DFT results

crystal  space group  system  theory  remark  result
B3P2Sb  Imm2, no. 44  Ge at the B position (Ge(B)) (next to 3 P and 1 Sb), sublattice concentration 1/27  HSE06  -  energy of substitution 2.58 eV
Li2InGaSe4  I-4, no. 82  -  r2SCAN  -  calculated largest energy gap near the Fermi level 2.387 eV; calculated gap between the highest occupied and lowest unoccupied levels 2.387 eV
Sc5PdGa4  P4/mmm  (110) surface, 7.0 Å film  HSE06  -  calculated VBM–CBM gap 0.00 eV
AlGeP (11-20)  P3m1, no. 156  3.9-Å-thick slab  HSE06  doubtful: it includes the strain energy of another functional's geometry  surface energy σ 0.81 J m⁻²
Cr5P4  I4/m  -  r²SCAN-L  -  density of states within about 0.4 eV of the Fermi energy 0.594 states/eV per atom
Cu2HfAs2  P-3m1, no. 164  Si at the As position (Si(As)), sublattice concentration 1/18  r²SCAN+SOC  doubtful: it includes the strain energy of another functional's geometry  energy of substitution 0.46 eV
ZrNbTe4  C2/m  neutral Te-on-Nb antisite, 36-atom cell  r²SCAN+D3(BJ)  -  density of states within about 0.4 eV of the Fermi energy 0.462 states/eV per atom
Cu2SiS2Se  Imm2, no. 44  -  HSE06  -  formation energy from the elements -0.53 eV per atom
LiScI4  C2/m  sheet, 2 layers  r²SCAN+D3(BJ)  -  IP 6.40 eV
LaAuZn2Si  Imm2, no. 44  -  r2SCAN  -  average volume per atom 19.3 Å^3/atom
calcite-type indium borate  -  -  PBEsol  -  electron effective mass 0.44 m_0
LaAgZn2  Fm-3m  -  r2SCAN  -  density of states within about 0.2 eV of the Fermi energy 0.402 states/eV per atom; ⟨v_F⟩ 4.902 10⁵ m/s
BaIrRhP2  I-4m2, no. 119  -  r²SCAN+SOC  -  density of states within about 0.2 eV of the Fermi energy 0.511 states/eV per atom
Bi3Se3O  P6_3/m, no. 176  neutral vacancy on the Se sublattice (V(Se)), vs. pure elements, 28 atoms/cell  r²SCAN+SOC  doubtful: it includes the strain energy of another functional's geometry  defect formation enthalpy ΔH_f 1.40 eV
SnTe3  P4/nmm  -  LDA  -  average volume per atom 30.9 Å^3/atom
SnBr2  P63/m  neutral Br interstitial, 36-atom cell  r²SCAN+rVV10  -  net spin magnetic moment per cell 1 μB; maximum atom-resolved spin moment 0.263 μB